Compound  Symmetry  Case  Functional  Result
AgSn12Si16P3  P1  -  DFT-r2SCAN  density 4.30 g/cc; decomposition energy (negative if stable) 176 meV atom⁻¹; cohesive energy E_c 3.82 eV/atom
Fe5Zn3  R-3m  -  DFT-r2SCAN  density 8.00 g/cc; decomposition energy (negative if stable) 57 meV atom⁻¹; cohesive energy E_c 3.43 eV/atom; electronic density of states at the Fermi level N(E_F) 0.37 per eV per atom
Bi2SbSe3  P-3m1  -  r2SCAN+rVV10  density 7.27 g/cc; decomposition energy (negative if stable) 5 meV atom⁻¹; cohesive energy E_c 3.03 eV/atom; electronic density of states at the Fermi level N(E_F) 0.04 per eV per atom
Ni7Ir3  C2/m  -  DFT-r2SCAN  density 13.83 g/cc; decomposition energy (negative if stable) 50 meV atom⁻¹; cohesive energy E_c 5.36 eV/atom; electronic density of states at the Fermi level N(E_F) 1.22 per eV per atom
Ba2TmGaSe5  Cmc21  -  r2SCAN+rVV10  density 5.84 g/cc; decomposition energy (negative if stable) 7 meV atom⁻¹
VFe  Fd-3m  no spin  DFT-r2SCAN  density 7.77 g/cc; cohesive energy E_c 4.38 eV/atom; electronic density of states at the Fermi level N(E_F) 2.363 per eV per atom
Cr3AlC2  P-6m2  -  DFT-r2SCAN  density 5.34 g/cc; decomposition energy (negative if stable) 69 meV atom⁻¹; cohesive energy E_c 4.90 eV/atom; electronic density of states at the Fermi level N(E_F) 0.67 per eV per atom
Sr5Mo2N7  P-1  -  DFT-r2SCAN  density 4.84 g/cc; decomposition energy (negative if stable) -12 meV atom⁻¹; cohesive energy E_c 4.95 eV/atom
AgTaN2  I-42d  -  DFT-r2SCAN  density 8.84 g/cc; decomposition energy (negative if stable) 294 meV atom⁻¹; cohesive energy E_c 5.66 eV/atom
Hf2PtCu  P21/m  -  DFT-r2SCAN  density 14.40 g/cc; decomposition energy (negative if stable) 3 meV atom⁻¹; cohesive energy E_c 6.31 eV/atom; electronic density of states at the Fermi level N(E_F) 0.56 per eV per atom
Ti8C4N3  C2/m  -  DFT-r2SCAN  density 5.01 g/cc; decomposition energy (negative if stable) 30 meV atom⁻¹; cohesive energy E_c 6.87 eV/atom; electronic density of states at the Fermi level N(E_F) 0.29 per eV per atom
Sc48C24N  P-31m  no spin  DFT-r2SCAN  density 3.17 g/cc; cohesive energy E_c 5.78 eV/atom; electronic density of states at the Fermi level N(E_F) 0.787 per eV per atom
BaEu7Er8Te16  R-3m  -  r2SCAN+rVV10  density 7.67 g/cc; decomposition energy (negative if stable) 9 meV atom⁻¹; electronic density of states at the Fermi level N(E_F) 0.43 per eV per atom
Hf3Zr2Ge3  P63/mcm  -  DFT-r2SCAN  density 10.06 g/cc; decomposition energy (negative if stable) 27 meV atom⁻¹; cohesive energy E_c 6.04 eV/atom; electronic density of states at the Fermi level N(E_F) 0.41 per eV per atom
Ba4Au7(BF4)F28  P1  -  DFT-r2SCAN  density 5.85 g/cc; decomposition energy (negative if stable) 8 meV atom⁻¹; cohesive energy E_c 3.78 eV/atom
Tm3AsS2  Immm  -  DFT-r2SCAN  density 8.51 g/cc; decomposition energy (negative if stable) -2 meV atom⁻¹; electronic density of states at the Fermi level N(E_F) 0.35 per eV per atom